DFT results

Formula; Case; Method; Remark; Location of the 5th of 5 maxima in the O K-edge absorption cross-section [eV]
amorphous InGaZnO4; O atom (neighbours Zn at 1.98 Å (which has 4 O), In at 2.09 Å (5 O), In at 2.16 Å (5 O), In at 2.16 Å (5 O)), defect-free, quenched sample 1, 1 eV broadening, energy scale calibrated to ZnO's measured peak; r2SCAN with a full core hole; "such values missed their lab check; a learned potential made the glass"; 547.4
amorphous oxide of In and Ga in the atomic ratio 1:1; O atom (neighbours In at 2.00 Å (which has 4 O), In at 2.04 Å (5 O)), non-defective cell, melt-quench realization 4, spectrum broadened by 1 eV, photon energies calibrated using the experimental ZnO peak; r2SCAN with a full core hole; "such values missed their lab check; a learned potential made the glass"; 545.3